Calculated properties

When the (101) surface of tetragonal TlInSe2 in I4/mcm (10.4 Å film) is calculated with DFT-r2SCAN (remark: doubtful: it includes the strain energy of another functional's geometry), the surface energy σ is 0.5 J m⁻².
We ran DFT-PBEsol on the (10-10) surface of AuCu3Sn4 in P-3m1 (3.6 Å film) and found that its surface energy σ is 0.7 J m⁻².
When the (001) surface plane of Co2Cu in C2/m, no. 12 (d_slab = 11.3 Å) is calculated with MACE-MPA-0 (machine-learned potential), the surface energy σ is 1.8 J m⁻².
When the (10-10) surface plane of CoMn in R-3m, no. 166 (d_slab = 3.5 Å) is calculated with PET-OMat-S (machine-learned potential), the surface energy σ is 2.7 J m⁻².
We ran DFT-PBE on the (10-10) surface plane of Zr3CN2 in P-3m1, no. 164 (d_slab = 5.6 Å) (remark: doubtful: it includes the strain energy of another functional's geometry) and found that its surface energy σ is 2.7 J m⁻².
When the (11-20) surface plane of Sn3SeTe2 in P-3m1, no. 164 (d_slab = 4.5 Å) is calculated with DFT-PBE, the surface energy σ is 0.1 J m⁻².
We ran DFT-PBEsol on the (11-20) surface plane of ZrTaC2 in R-3m, no. 166 (d_slab = 9.6 Å) and found that its surface energy σ is 3.6 J m⁻².
We ran PW91 on the (11-20) surface of wurtzite BeO in P63mc (5.4 Å film) (remark: doubtful: it includes the strain energy of another functional's geometry) and found that its surface energy σ is 1.4 J m⁻².